Calculated properties

[r²SCAN with half a core hole] amorphous In-Ga oxide (In:Ga = 3:1), O atom (neighbours Ga at 1.91 Å (which has 4 O), In at 2.18 Å (5 O), In at 2.29 Å (6 O), In at 2.36 Å (6 O); 3.76 Å from the defect) at an O vacancy (charge +2; the missing O was bonded to 2 In and 2 Ga; nearest metals In at 2.2 Å, Ga at 2.4 Å, In at 2.5 Å, Ga at 2.6 Å and Ga at 3.4 Å), 1 eV broadening, energy scale calibrated to ZnO's measured peak (remark: not checked against measurements; a learned potential made the glass; includes a lasting rearrangement of the glass): peak cross-section of the O K-edge absorption (1st of 3 peaks) = 1.45 Mb, peak cross-section of the O K-edge absorption (2nd of 3 peaks) = 1.06 Mb, peak cross-section of the O K-edge absorption (3rd of 3 peaks) = 0.67 Mb
[LAK with a full core hole on r²SCAN geometries] amorphous mixed oxide of indium, gallium and zinc in the atomic proportions 10:1:1, O atom (of a hydroxyl; neighbours In at 2.16 Å (which has 6 O), In at 2.16 Å (6 O), Zn at 2.39 Å (5 O); H at 0.985 Å; 0.98 Å from the defect) at interstitial H (charge +1; as a hydroxyl; nearest metals Zn at 2.2 Å, In at 2.5 Å, In at 2.6 Å, In at 2.7 Å and In at 2.9 Å), 1 eV broadening applied, energy calibrant: measured ZnO peak (remark: not checked against measurements; a learned potential made the glass): peak cross-section of the O K-edge absorption (1st of 2 peaks) = 1.22 Mb, peak cross-section of the O K-edge absorption (2nd of 2 peaks) = 0.75 Mb
[r²SCAN with half a core hole] amorphous InGaZnO4, O atom (neighbours Ga at 1.83 Å (which has 4 O), Zn at 1.95 Å (4 O), In at 2.06 Å (5 O); 2.53 Å from the defect) at an O vacancy (charge 0; the missing O was bonded to 1 In and 2 Zn; nearest metals Zn at 1.9 Å, In at 1.9 Å, Zn at 2.3 Å, Ga at 2.8 Å and Ga at 3.0 Å), 1 eV broadening, energy scale calibrated to ZnO's measured peak (remark: not checked against measurements; a learned potential made the glass): peak cross-section of the O K-edge absorption (1st of 3 peaks) = 0.74 Mb, peak cross-section of the O K-edge absorption (2nd of 3 peaks) = 1.15 Mb, peak cross-section of the O K-edge absorption (3rd of 3 peaks) = 0.42 Mb
[LAK with a full core hole on r²SCAN geometries] amorphous mixed oxide of indium, gallium and zinc in the atomic proportions 5:1:6, O atom (neighbours Zn at 1.93 Å (which has 4 O), In at 2.07 Å (5 O), In at 2.12 Å (5 O)), defect-free, melt-quenched sample 4, broadened by 1 eV, energy scale aligned to the experimental peak of ZnO (remark: not checked against measurements; a learned potential made the glass): peak cross-section of the O K-edge absorption (1st of 3 peaks) = 0.89 Mb, peak cross-section of the O K-edge absorption (2nd of 3 peaks) = 0.75 Mb, peak cross-section of the O K-edge absorption (3rd of 3 peaks) = 0.43 Mb
[r²SCAN with a full core hole] amorphous mixed oxide of indium, gallium and zinc in the atomic proportions 1:1:4, O atom (neighbours Zn at 1.92 Å (which has 4 O), Ga at 1.96 Å (5 O), Zn at 1.96 Å (5 O), Zn at 2.24 Å (5 O)), defect-free, melt-quenched sample 1, broadened by 1 eV, energy scale aligned to the experimental peak of ZnO (remark: not checked against measurements; a learned potential made the glass): peak cross-section of the O K-edge absorption (1st of 4 peaks) = 1.11 Mb, peak cross-section of the O K-edge absorption (2nd of 4 peaks) = 0.59 Mb, peak cross-section of the O K-edge absorption (3rd of 4 peaks) = 0.88 Mb, peak cross-section of the O K-edge absorption (4th of 4 peaks) = 0.43 Mb
[LAK with a full core hole on r²SCAN geometries] amorphous indium-gallium oxide (1:1 In:Ga), O atom (neighbours Ga at 1.84 Å (which has 4 O), In at 2.08 Å (6 O), In at 2.23 Å (7 O), In at 2.37 Å (6 O)), defect-free, melt-quenched sample 4, broadened by 1 eV, energy scale aligned to the experimental peak of ZnO (remark: not checked against measurements; a learned potential made the glass): peak cross-section of the O K-edge absorption (1st of 2 peaks) = 0.84 Mb, peak cross-section of the O K-edge absorption (2nd of 2 peaks) = 0.96 Mb
[r²SCAN with half a core hole] amorphous indium-zinc oxide (1:3 In:Zn), mean spectrum of 32 random O atoms, defect-free model, absolute energies fixed by the experimental peak of ZnO, 1 eV broadening applied (remark: not checked against measurements; a learned potential made the glass): peak cross-section of the O K-edge absorption (the only peak) = 0.96 Mb
[LAK with a full core hole on r²SCAN geometries] amorphous mixed oxide of indium, gallium and zinc in the atomic proportions 1:1:2, O atom (neighbours Ga at 1.84 Å (which has 5 O), Zn at 1.98 Å (4 O), In at 2.11 Å (5 O), In at 2.35 Å (6 O)), defect-free, melt-quenched sample 3, broadened by 1 eV, energy scale aligned to the experimental peak of ZnO (remark: not checked against measurements; a learned potential made the glass): peak cross-section of the O K-edge absorption (1st of 2 peaks) = 1.04 Mb, peak cross-section of the O K-edge absorption (2nd of 2 peaks) = 0.58 Mb